Computed values

HSE06 on r2SCAN geometries run on amorphous Ga-Zn-O with Ga:Zn = 1:2, Zn atom (neighbours O at 1.92, 1.93, 1.94 and 2.28 Å; nearest metal Ga at 2.72 Å; 2.33 Å from the defect) at an O vacancy (charge +1; the missing O was bonded to 1 Ga and 2 Zn; nearest metals Ga at 1.7 Å, Zn at 2.0 Å, Zn at 2.3 Å, Ga at 3.2 Å and Ga at 3.5 Å) (remark: a learned potential made the glass; this form is never the stable one in HSE06) finished: l = 0 component of the spin population in the atom's PAW augmentation sphere = -0.001 electrons, p-orbital spin population in the atom's PAW sphere = 0.002 electrons, d spin density integrated over the atom's PAW sphere = 0.006 electrons
harmonic transition-state theory on rev-vdW-DF2 run on reaction COOH* → CO* + OH* on Mo/Si-terminated tetragonal MoSi2(110) (remark: this method missed its lab check on barriers) finished: base-10 logarithm of the forward reaction rate constant in s⁻¹ at 200 °C = 7.8, base-10 logarithm of the forward reaction rate constant in s⁻¹ at 300 °C = 8.9, base-10 logarithm of the forward reaction rate constant in s⁻¹ at 400 °C = 9.6, log10(k_rev/s⁻¹) at 300 °C, per site at unit coverages = -3.5
transition-state theory on PBEsol run on Rh/Rh(111), single adatom at a B-type step with alternating Rh and Sn edge atoms (remark: the same calculation in r2SCAN+rVV10 missed its lab check on barriers; the adatom is metastable, as it's lower once it enters or rearranges the surface; the added element's arrangement is assumed; the prefactor is assumed, and may be tenfold off; only a scale, as the barrier is under 3 kT) finished: rate constant k(400 °C) per path for descent of the step by the exchange mechanism = 2.1e+11 s⁻¹
r²SCAN run on SnO2 (space group P42/mnm) with 3.12% of the Sn atoms replaced by Ta (8.6×10²⁰ cm⁻³), periodically repeated neutral dopants, lattice constants fixed at the undoped r2SCAN values, no SOC (remark: not checked against measurements) finished: M_rms·V_cell for dopant scattering of electrons (q = 0.66 Å⁻¹, states 1.28 eV from Ec) = 4 eV Å³